Formula, Theory, Remark, Result, lab value
GaAs1−xSbx (x = 0.375)–In0.5Ga0.5As0.875Sb0.125 heterointerface (substrate: In0.375Al0.625As(001)), HSE06 with spin–orbit coupling, -, electron barrier from the first layer into the second -0.390 eV; hole barrier from the first layer into the second 0.104 eV; theoretical first layer's gap 0.766 eV; theoretical second layer's gap 0.481 eV, -
Si1−xGex (x = 0.59375)–Si1−xSnx (x = 0.125) heterointerface (substrate: Si(001)), HSE06 with spin–orbit coupling, -, electron barrier from the first layer into the second -0.241 eV; hole barrier from the first layer into the second 0.127 eV; theoretical first layer's gap 0.713 eV; theoretical second layer's gap 0.600 eV, -
InAs1−xSbx (x = 0.0625)–AlAs1−xSbx (x = 0.5) heterointerface (substrate: GaSb(001)), HSE06 with spin–orbit coupling, -, electron barrier from the first layer into the second 1.06 eV; hole barrier from the first layer into the second 0.0472 eV; theoretical first layer's gap 0.208 eV; theoretical second layer's gap 1.32 eV, -
GaAs1−xPx (x = 0.1875)–aluminum phosphide heterointerface (substrate: AlP(110)), HSE06 with spin–orbit coupling, -, electron barrier from the first layer into the second -0.433 eV; hole barrier from the first layer into the second 1.25 eV; theoretical first layer's gap 1.43 eV; theoretical second layer's gap 2.25 eV, -
Si1−xGex (x = 0.25)–germanium heterointerface (substrate: Si0.75Ge0.25(001)), HSE06 with spin–orbit coupling, -, electron barrier from the first layer into the second 0.348 eV; hole barrier from the first layer into the second -0.784 eV; theoretical first layer's gap 1.02 eV; theoretical second layer's gap 0.583 eV, -
Ba0.5Pb0.5Hf0.25Sn0.75O3–SrHfxSn1−xO3 (x = 0.25) heterointerface (substrate: Ba0.5Pb0.5Hf0.25Sn0.75O3(001)), a dielectric-dependent hybrid with spin–orbit coupling, this method failed a lab check: barrier for electrons, electron barrier from the first layer into the second 0.272 eV, -
In0.5625Ga0.4375As/In0.25Al0.75As0.875Sb0.125 on InP(001), HSE06 with spin–orbit coupling, -, electron barrier from the first layer into the second 0.846 eV; hole barrier from the first layer into the second 0.208 eV; theoretical first layer's gap 0.601 eV; theoretical second layer's gap 1.66 eV, -
Hg0.1875Mg0.8125S/MgS0.1875Se0.75Te0.0625 on Zn0.625Cd0.375Se(001), HSE06 with spin–orbit coupling, -, electron barrier from the first layer into the second 0.628 eV; hole barrier from the first layer into the second -0.476 eV; theoretical first layer's gap 3.10 eV; theoretical second layer's gap 3.25 eV, -
In0.0625Ga0.9375As0.5625Sb0.4375–Al0.75Ga0.25As0.5Sb0.5 heterointerface (substrate: InP(001)), HSE06 with spin–orbit coupling, -, electron barrier from the first layer into the second 0.575 eV; hole barrier from the first layer into the second 0.334 eV; theoretical first layer's gap 0.648 eV; theoretical second layer's gap 1.56 eV, -
InAs/AlAs on In0.962Ga0.038P(001), HSE06 with spin–orbit coupling, -, electron barrier from the first layer into the second 0.791 eV; hole barrier from the first layer into the second 0.557 eV; theoretical first layer's gap 0.317 eV; theoretical second layer's gap 1.67 eV, -
In0.125Al0.3125Ga0.5625N–aluminum nitride heterointerface (substrate: GaN(0001)), HSE06 with spin–orbit coupling, -, electron barrier from the first layer into the second 1.37 eV; theoretical first layer's gap 3.24 eV; theoretical second layer's gap 5.08 eV, -
Si1−xGex (x = 0.375)–Ge1−xSnx (x = 0.03125) heterointerface (substrate: Si0.625Ge0.375(001)), HSE06 with spin–orbit coupling, -, electron barrier from the first layer into the second 0.272 eV; hole barrier from the first layer into the second -0.726 eV; theoretical first layer's gap 0.990 eV; theoretical second layer's gap 0.537 eV, -
Hg0.1875Zn0.8125S0.125Te0.875/MgS on Zn0.575Cd0.425Se(110), HSE06 with spin–orbit coupling, -, electron barrier from the first layer into the second 0.232 eV; hole barrier from the first layer into the second 2.46 eV; theoretical first layer's gap 1.36 eV; theoretical second layer's gap 4.05 eV, -
In0.25Ga0.75As0.6875Sb0.3125–In0.0625Al0.625Ga0.3125As0.4375Sb0.5625 heterointerface (substrate: InP(001)), HSE06 with spin–orbit coupling, -, electron barrier from the first layer into the second 0.769 eV; hole barrier from the first layer into the second 0.127 eV; theoretical first layer's gap 0.550 eV; theoretical second layer's gap 1.45 eV, -
In0.25Ga0.75As0.3125Sb0.6875–In0.5625Al0.4375As0.5Sb0.5 heterointerface (substrate: InAs(001)), HSE06 with spin–orbit coupling, -, electron barrier from the first layer into the second 0.261 eV; hole barrier from the first layer into the second 0.321 eV; theoretical first layer's gap 0.336 eV; theoretical second layer's gap 0.919 eV, -
gallium nitride–aluminum nitride heterointerface (substrate: Al0.625Ga0.375N(0001)), HSE06 with spin–orbit coupling, -, electron barrier from the first layer into the second 1.40 eV; theoretical first layer's gap 3.29 eV; theoretical second layer's gap 5.43 eV, the interface of GaN with AlN: conduction band offset 2.1 eV (AlN's edge is the higher)